{"formula": "0°-aligned H-MoTe2 homobilayer with the top layer's anions over the bottom layer's cations (AbA BcB)", "case": "site order bottom to top, uppercase = anion, symmetric double-gate doping, T_el = 300 K, fixed ions, ΔV = V_vac(top) − V_vac(bottom), each extrapolated to the midplane of the outermost atoms", "xc": "r²SCAN+rVV10", "remark": "this method missed its lab check", "electrostatic potential step at p = 3×10¹³ cm⁻² [mV]": -12.1, "electrostatic potential step at p = 1×10¹³ cm⁻² [mV]": -26.6, "electrostatic potential step at p = 0.3×10¹³ cm⁻² [mV]": -41.0, "ΔV (undoped) [mV]": -51.8, "electrostatic potential difference across the stack at an electron concentration of 0.3×10¹³ cm⁻² [mV]": -42.1, "electrostatic potential difference across the stack at an electron concentration of 1×10¹³ cm⁻² [mV]": -30.6}